Computed values

When Sr3Sn2Ge2 (space group Immm, No. 71) is calculated with r2SCAN, the n(Sn 5s) per atom summed over filled states is 1.6, the occupied Sn 5s band centre relative to E_F is -7.48 eV, the n(Sn 5p) per atom summed over filled states is 3.4, the occupied Sn 5p band centre relative to E_F is -2.32 eV, the n(Ge 4s) per atom summed over filled states is 1.5 and the occupied Ge 4s band centre relative to E_F is -8.75 eV. When Y4IrGe8 (space group Pmm2, No. 25) is calculated with r2SCAN, the n(Y 4d) per atom summed over filled states is 2.1, the occupied Y 4d band centre relative to E_F is -2.49 eV, the n(Ir 5d) per atom summed over filled states is 8.1, the occupied Ir 5d band centre relative to E_F is -3.30 eV, the n(Ge 4s) per atom summed over filled states is 1.4 and the occupied Ge 4s band centre relative to E_F is -8.44 eV. When Pd5Ga (space group Cmmm, No. 65) is calculated with r2SCAN, the n(Pd 4d) per atom summed over filled states is 9.3, the occupied Pd 4d band centre relative to E_F is -2.63 eV, the n(Ga 4s) per atom summed over filled states is 1.2, the occupied Ga 4s band centre relative to E_F is -6.93 eV, the n(Ga 4p) per atom summed over filled states is 2.0 and the occupied Ga 4p band centre relative to E_F is -3.92 eV. We ran r2SCAN on calcium arsenate fluoride (Ca5(AsO4)3F) (space group P-1, No. 2) and found that its n(As 4s) per atom summed over filled states is 0.5, its normalized first moment of the occupied As 4s projected density of states about the VBM is -7.47 eV, its n(As 4p) per atom summed over filled states is 1.2, its normalized first moment of the occupied As 4p projected density of states about the VBM is -4.06 eV, its n(O 2p) per atom summed over filled states is 5.1 and its normalized first moment of the occupied O 2p projected density of states about the VBM is -1.74 eV. We ran r2SCAN+rVV10 on Ba4ZrAs4 (space group P42/nmc) and found that its n(Ba 5p) per atom summed over filled states is 6.0, its normalized first moment of the occupied Ba 5p projected density of states about the VBM is -13.23 eV, its n(Zr 4d) per atom summed over filled states is 3.0, its n(As 4s) per atom summed over filled states is 1.7, its normalized first moment of the occupied As 4s projected density of states about the VBM is -9.26 eV and its n(As 4p) per atom summed over filled states is 4.6. When trivanadium pentoxide (V3O5) (space group P-1, No. 2) is calculated with r2SCAN+U, the n(V 3d) per atom summed over filled states is 3.0, the normalized first moment of the occupied V 3d projected density of states about the VBM is -3.09 eV, the n(O 2p) per atom summed over filled states is 5.0 and the normalized first moment of the occupied O 2p projected density of states about the VBM is -4.72 eV. We ran r2SCAN on La2NCl (space group R-3m, No. 166) and found that its n(La 5d) per atom summed over filled states is 1.8, its occupied La 5d band centre relative to E_F is -2.54 eV, its n(La 4f) per atom summed over filled states is 0.2, its occupied La 4f band centre relative to E_F is -2.45 eV, its n(N 2p) per atom summed over filled states is 3.9 and its occupied N 2p band centre relative to E_F is -3.50 eV. When Ba3Cu2Sn7 (space group Cmmm) is calculated with r2SCAN, the n(Sn 5p) per atom summed over filled states is 3.0 and the occupied Sn 5p band centre relative to E_F is -2.22 eV. When VFe2B4 (space group Immm, No. 71) is calculated with r2SCAN, the n(V 3d) per atom summed over filled states is 3.9, the occupied V 3d band centre relative to E_F is -3.24 eV, the n(Fe 3d) per atom summed over filled states is 6.7, the occupied Fe 3d band centre relative to E_F is -3.13 eV, the n(B 2p) per atom summed over filled states is 2.7 and the occupied B 2p band centre relative to E_F is -5.88 eV. We ran r2SCAN on LaPd8Ga4 (space group I4/mmm, No. 139) and found that its n(Ga 4s) per atom summed over filled states is 1.1, its occupied Ga 4s band centre relative to E_F is -7.40 eV, its n(Ga 4p) per atom summed over filled states is 2.1 and its occupied Ga 4p band centre relative to E_F is -3.87 eV. When Mg2Au6Zn (space group P42/mnm, No. 136) is calculated with r2SCAN, the n(Au 5d) per atom summed over filled states is 9.8, the occupied Au 5d band centre relative to E_F is -4.77 eV, the n(Zn 3d) per atom summed over filled states is 10 and the occupied Zn 3d band centre relative to E_F is -7.74 eV. When TbCuGe (space group P63mc, No. 186) is calculated with r2SCAN, the n(Ge 4p) per atom summed over filled states is 3.4 and the occupied Ge 4p band centre relative to E_F is -2.79 eV. We ran r2SCAN on Y3Au4In7 (space group C2/m, No. 12) and found that its n(Y 4d) per atom summed over filled states is 2.0, its occupied Y 4d band centre relative to E_F is -2.29 eV, its n(Au 5d) per atom summed over filled states is 9.5, its occupied Au 5d band centre relative to E_F is -5.22 eV, its n(In 5s) per atom summed over filled states is 1.1 and its occupied In 5s band centre relative to E_F is -6.05 eV. When ordered In0.75Ga0.25N (space group Cm, No. 8) is calculated with r2SCAN, the n(In 5s) per atom summed over filled states is 0.8, the normalized first moment of the occupied In 5s projected density of states about the VBM is -5.75 eV, the n(In 5p) per atom summed over filled states is 1.0, the normalized first moment of the occupied In 5p projected density of states about the VBM is -3.13 eV, the n(Ga 4s) per atom summed over filled states is 0.8 and the normalized first moment of the occupied Ga 4s projected density of states about the VBM is -6.99 eV. When La3PtSn3 (space group C2/m) is calculated with r2SCAN, the n(La 5d) per atom summed over filled states is 2.1, the occupied La 5d band centre relative to E_F is -2.00 eV, the n(La 4f) per atom summed over filled states is 0.1, the occupied La 4f band centre relative to E_F is -1.60 eV, the n(Pt 5d) per atom summed over filled states is 9.0 and the occupied Pt 5d band centre relative to E_F is -3.30 eV. We ran r2SCAN on AgBO2 (space group Cc) and found that its n(Ag 4d) per atom summed over filled states is 9.8, its normalized first moment of the occupied Ag 4d projected density of states about the VBM is -3.02 eV, its n(B 2p) per atom summed over filled states is 1.1, its normalized first moment of the occupied B 2p projected density of states about the VBM is -6.75 eV, its n(O 2p) per atom summed over filled states is 5.0 and its normalized first moment of the occupied O 2p projected density of states about the VBM is -4.95 eV. We ran r2SCAN+rVV10 on Cs2PdBr2Cl2 (space group Cmmm, No. 65) and found that its n(Cl 3p) per atom summed over filled states is 5.6 and its normalized first moment of the occupied Cl 3p projected density of states about the VBM is -2.24 eV. We ran r2SCAN on Na2Tl (space group C2221, No. 20) and found that its n(Tl 6s) per atom summed over filled states is 1.6, its occupied Tl 6s band centre relative to E_F is -6.23 eV, its n(Tl 6p) per atom summed over filled states is 2.4 and its occupied Tl 6p band centre relative to E_F is -1.43 eV. We ran r2SCAN on Ru6ZnSi5 (space group Immm, No. 71) and found that its n(Ru 4d) per atom summed over filled states is 7.6, its occupied Ru 4d band centre relative to E_F is -2.93 eV, its n(Zn 3d) per atom summed over filled states is 9.9, its occupied Zn 3d band centre relative to E_F is -7.49 eV, its n(Si 3p) per atom summed over filled states is 2.6 and its occupied Si 3p band centre relative to E_F is -5.02 eV. We ran r2SCAN+rVV10 on Cs4P2Se9 (space group C2/c, No. 15) and found that its n(Cs 5p) per atom summed over filled states is 6.0, its normalized first moment of the occupied Cs 5p projected density of states about the VBM is -7.75 eV, its n(P 3p) per atom summed over filled states is 3.0, its n(Se 4p) per atom summed over filled states is 4.5 and its normalized first moment of the occupied Se 4p projected density of states about the VBM is -1.89 eV. We ran r2SCAN on LaFeGa2 (space group Cmcm, No. 63) and found that its n(La 5d) per atom summed over filled states is 2.2, its occupied La 5d band centre relative to E_F is -2.17 eV, its n(La 4f) per atom summed over filled states is 0.2, its occupied La 4f band centre relative to E_F is -1.47 eV, its n(Fe 3d) per atom summed over filled states is 6.6 and its occupied Fe 3d band centre relative to E_F is -2.74 eV. We ran r2SCAN on Tb3ONSe2 (space group C2/m, No. 12) and found that its n(Tb 5d) per atom summed over filled states is 1.6, its normalized first moment of the occupied Tb 5d projected density of states about the VBM is -2.43 eV, its n(O 2p) per atom summed over filled states is 4.9, its normalized first moment of the occupied O 2p projected density of states about the VBM is -3.05 eV, its n(N 2p) per atom summed over filled states is 4.1 and its normalized first moment of the occupied N 2p projected density of states about the VBM is -1.13 eV. We ran r2SCAN+rVV10 on Hg3UTe2Cl6 (space group P21/c, No. 14) and found that its n(Hg 5d) per atom summed over filled states is 9.9, its normalized first moment of the occupied Hg 5d projected density of states about the VBM is -6.88 eV, its n(U 6d) per atom summed over filled states is 2.1, its n(U 5f) per atom summed over filled states is 2.8, its normalized first moment of the occupied U 5f projected density of states about the VBM is -0.88 eV and its n(Te 5s) per atom summed over filled states is 1.9. When K3Ir2H9 (space group P63/mmc, No. 194) is calculated with r2SCAN, the n(K 3p) per atom summed over filled states is 6.0, the normalized first moment of the occupied K 3p projected density of states about the VBM is -12.97 eV, the n(Ir 5d) per atom summed over filled states is 8.1, the normalized first moment of the occupied Ir 5d projected density of states about the VBM is -1.75 eV, the n(H 1s) per atom summed over filled states is 1.2 and the normalized first moment of the occupied H 1s projected density of states about the VBM is -3.20 eV.